Crystal; Symmetry; Case; Functional; Remark; Result
In₄AlN₂As₃; Cm; Cd atom occupying an In lattice site (next to 4 As), 1 out of 12; r²SCAN; -; density of electronic states g(E) within roughly 0.4 eV on either side of the Fermi level 0.129 states/eV per atom
TiNi7; P-6m2; neutral Ni vacancy (site 1 of 3), 24-atom cell; BEEF-vdW; -; "density of electronic states g(E) within roughly 0.4 eV on either side of the Fermi level 1.296 states/eV per atom; spin polarization near the Fermi level -27.91 %; total spin magnetic moment of the cell 4.301 μB; maximum spin magnetic moment on a single atom 0.387 μB"
Ca₂Pt₇GaSi₃; I4̄m2; neutral vacant Si site (5-fold site), 26-atom supercell; r2SCAN+D3(BJ)-ATM+SOC; -; density of electronic states g(E) within roughly 0.4 eV on either side of the Fermi level 0.390 states/eV per atom
CoPt₂Al; I4/mmm; -; GGA-PBEsol; -; "density of electronic states g(E) within roughly 0.4 eV on either side of the Fermi level 0.722 states/eV per atom; spin polarization near the Fermi level -57.44 %; maximum spin magnetic moment on a single atom 1.671 μB"
Ni2InSnBi2; P42/mcm; -; r²SCAN; -; "density of electronic states g(E) within roughly 0.4 eV on either side of the Fermi level 0.476 states/eV per atom; Ni₂InSn₃–Ni₂InBi₃ mixing energy (P42/mcm endmembers as reference) 24.43 meV atom⁻¹"
Mo2CoNiSi2; R3m; Zn substituting for Si (4-fold site), 1 in 8; HSE; doubtful: the k-mesh, or the interpolation on it, may be too coarse; density of electronic states g(E) within roughly 0.4 eV on either side of the Fermi level 0.750 states/eV per atom
TiPt₈; I4/mmm; Li atom occupying a Pt lattice site (next to 11 Pt and 1 Ti), x_Li = 6.25%; optB88-vdW; -; density of electronic states g(E) within roughly 0.4 eV on either side of the Fermi level 0.747 states/eV per atom
Zr5Ti3N8; Cmm2; neutral Zr vacancy (site 4 of 4), 32-atom cell; r²SCAN; -; density of electronic states g(E) within roughly 0.4 eV on either side of the Fermi level 0.340 states/eV per atom
TaNb₂C₃; C2/m; -; HSE; -; density of electronic states g(E) within roughly 0.4 eV on either side of the Fermi level 0.272 states/eV per atom
CaPtIn₅; P4/mmm; Co atom occupying a Pt lattice site, 1 out of 4; r²SCAN; -; density of electronic states g(E) within roughly 0.4 eV on either side of the Fermi level 0.336 states/eV per atom
CaPd₂Au₄; I4/mmm; Zn atom occupying a Pd lattice site, 1 out of 8; HSE12s; -; density of electronic states g(E) within roughly 0.4 eV on either side of the Fermi level 0.233 states/eV per atom
CuAl2-type Ta2Ni; I4/mcm; Ti substituting for Ni, 1 in 8; HSE; -; density of electronic states g(E) within roughly 0.4 eV on either side of the Fermi level 0.675 states/eV per atom